Simulation summary

orthorhombic Be1 Cl1 F1 in Cmc2$_{1}$ | r²SCANh | enthalpy of formation -2.60 eV per atom
rhombohedral Li2 Ni5 Si3 in R$\bar{3}$m | r²SCAN | volume per atom 10.5 A^3/atom
hexagonal MgCO$_{3}$ (magnesium carbonate) in P6$_{3}$/mmc | r²SCAN+rVV10 | density ρ 2.48 g/cm3 | cohesive energy E$_{c}$ 5.74 eV per atom; vs lab value: MgCO3 (R-3c): cohesive energy = 5.649 eV per atom (standard enthalpy of atomization); MgCO3 (magnesite, R-3c): density = 3 g/cm³ (288 to 293 K)
monoclinic Mn4 Rh5 Sb1 in C2/m | r²SCAN+rVV10 | volume per atom 14.4 A^3/atom
monoclinic K4 O16 V7 in Cm | r²SCAN+U | calculated band gap 0.99 eV
orthorhombic Al2 Ru1 Th1 in Cmcm | r²SCAN | volume per atom 19.6 A^3/atom
hexagonal B6 Gd1 Ta1 Zr1 in P6$_{3}$/mmc | r²SCAN | elastic shear modulus 212 GPa | Young's modulus of elasticity 487 GPa
orthorhombic Cs1 K1 O1 in Cmcm | r²SCAN | volume per atom 25.4 A^3/atom